First-principles data

Crystal  Symmetry  Case  Theory  Volume per atom [Å³/atom]
In₅AuNi₂Pd₂  No. 6  +2% (001) biaxial strain  PET-MAD-S 1.6 (machine-learned potential)  18.9